PBEsol run on Ga2NP(11-20) (P3m1), slab thickness = 3.5 Å finished: VBM depth below vacuum = 5.50 eV